Relaxed structures from a DFT study of NiCl2 adsorbed on Ni-terminated δ-Ni2Si(100) (axes b < a < c) precovered with 5.7 I per nm²

They can include metastable forms and reference structures, such as a clean host or a free molecule. Learned potentials proposed many of the starting structures, and made any amorphous part.

A slab (Cl2I6Ni49Si24), relaxed in rev-vdW-DF2 with the first 32 atoms held:
81
Lattice="10.2355 0 0 -0.551 10.2207 0 0 0 22.5" pbc="T T F"
Ni 0.311 1.679 6
Ni 7.85 4.234 6
Ni 5.154 6.789 6
Ni 2.457 9.344 6
Ni 4.737 0.949 6.646
Ni 2.041 3.504 6.646
Ni 9.58 6.059 6.646
Ni 6.883 8.614 6.646
Si 9.008 0.055 6.872
Si 6.311 2.61 6.872
Si 3.615 5.165 6.872
Si 0.918 7.72 6.872
Si 2.542 1.332 7.232
Si -0.155 3.887 7.232
Si 7.384 6.443 7.232
Si 4.687 8.998 7.232
Ni 8.507 2.226 7.459
Ni 5.81 4.782 7.459
Ni 3.114 7.337 7.459
Ni 0.417 9.892 7.459
Ni 6.777 0.401 8.104
Ni 4.081 2.956 8.104
Ni 1.384 5.511 8.104
Ni 8.923 8.067 8.104
Ni 0.762 2.154 8.508
Ni 8.3 4.709 8.508
Ni 5.604 7.264 8.508
Ni 2.907 9.819 8.508
Ni 9.268 0.329 9.154
Ni 6.571 2.884 9.154
Ni 3.874 5.439 9.154
Ni 1.178 7.994 9.154
Si 4.994 1.22 9.337
Si 2.308 3.769 9.339
Si 9.839 6.332 9.285
Si 7.134 8.895 9.339
Si 8.747 2.475 9.752
Si 6.046 5.034 9.752
Si 3.356 7.58 9.775
Si 0.647 10.147 9.775
Ni 2.789 1.591 9.927
Ni 0.097 4.145 9.874
Ni 7.627 6.708 9.874
Ni 4.933 9.259 9.927
Ni 7.218 0.889 10.627
Ni 4.544 3.423 10.627
Ni 1.827 5.944 10.599
Ni 9.331 8.532 10.599
Ni 0.33 1.739 11.031
Ni 7.831 4.213 11.006
Ni 5.213 6.811 11.031
Ni 2.488 9.377 11.004
Ni 9.566 6.045 11.5
Ni 4.7 0.909 11.589
Ni 2.04 3.482 11.599
Ni 6.861 8.612 11.6
Si 8.967 0.052 11.988
Si 6.252 2.548 12.035
Si 3.614 5.124 11.988
Si 0.871 7.67 11.977
Si -0.178 3.862 12.133
Si 7.36 6.418 12.133
Si 2.497 1.274 12.243
Si 4.632 8.95 12.243
Ni 3.067 7.28 12.306
Ni 0.362 9.842 12.306
Ni 8.46 2.21 12.445
Ni 5.796 4.734 12.445
Ni 1.281 5.451 13.048
Ni 8.869 7.96 13.048
Ni 6.69 0.33 13.053
Ni 4.014 2.866 13.053
Ni 8.365 4.777 13.448
Cl 8.836 2.742 14.593
Cl 6.307 5.138 14.592
I 1.41 0.233 14.69
I 3.65 7.81 14.69
I 5.263 1.504 14.823
I 2.458 3.966 14.755
I 7.322 9.055 14.754
I -0.334 6.398 14.88

A slab (Cl2I6Ni49Si24), relaxed in rev-vdW-DF2 with the first 32 atoms held:
81
Lattice="10.2355 0 0 -0.551 10.2207 0 0 0 22.5" pbc="T T F"
Ni 0.311 1.679 6
Ni 7.85 4.234 6
Ni 5.154 6.789 6
Ni 2.457 9.344 6
Ni 4.737 0.949 6.646
Ni 2.041 3.504 6.646
Ni 9.58 6.059 6.646
Ni 6.883 8.614 6.646
Si 9.008 0.055 6.872
Si 6.311 2.61 6.872
Si 3.615 5.165 6.872
Si 0.918 7.72 6.872
Si 2.542 1.332 7.232
Si -0.155 3.887 7.232
Si 7.384 6.443 7.232
Si 4.687 8.998 7.232
Ni 8.507 2.226 7.459
Ni 5.81 4.782 7.459
Ni 3.114 7.337 7.459
Ni 0.417 9.892 7.459
Ni 6.777 0.401 8.104
Ni 4.081 2.956 8.104
Ni 1.384 5.511 8.104
Ni 8.923 8.067 8.104
Ni 0.762 2.154 8.508
Ni 8.3 4.709 8.508
Ni 5.604 7.264 8.508
Ni 2.907 9.819 8.508
Ni 9.268 0.329 9.154
Ni 6.571 2.884 9.154
Ni 3.874 5.439 9.154
Ni 1.178 7.994 9.154
Si 4.996 1.225 9.269
Si 2.304 3.784 9.341
Si 9.843 6.337 9.317
Si 7.152 8.891 9.335
Si 3.353 7.586 9.745
Si 0.653 10.144 9.744
Si 8.758 2.475 9.76
Si 6.044 5.044 9.76
Ni 2.786 1.597 9.884
Ni 0.101 4.151 9.891
Ni 7.634 6.71 9.892
Ni 4.941 9.259 9.867
Ni 7.245 0.863 10.626
Ni 4.514 3.448 10.625
Ni 1.836 5.99 10.636
Ni 9.376 8.542 10.637
Ni 7.828 4.212 11.038
Ni 2.411 9.296 11.021
Ni 0.327 1.659 11.061
Ni 5.141 6.812 11.051
Ni 4.718 0.926 11.468
Ni 9.525 6.003 11.54
Ni 2.038 3.461 11.589
Ni 6.855 8.612 11.582
Si 8.99 0.014 12.04
Si 6.266 2.567 11.991
Si 3.567 5.14 12.03
Si 0.835 7.627 12.041
Si 2.504 1.259 12.144
Si 10.007 3.795 12.14
Si 7.299 6.369 12.144
Si 4.63 8.954 12.112
Ni 8.457 2.173 12.462
Ni 5.751 4.741 12.452
Ni 3.039 7.296 12.485
Ni 0.389 9.806 12.483
Ni 1.239 5.36 13.041
Ni 6.602 0.347 13.082
Ni 4.051 2.776 13.085
Ni 8.775 7.916 13.059
Ni 2.971 9.869 13.462
Cl 4.941 1.15 14.627
Cl 3.389 7.794 14.627
I 2.265 3.7 14.687
I 9.834 6.304 14.741
I 6.994 8.794 14.685
I 8.617 2.387 14.921
I 5.923 4.991 14.908
I 0.744 10.152 14.948
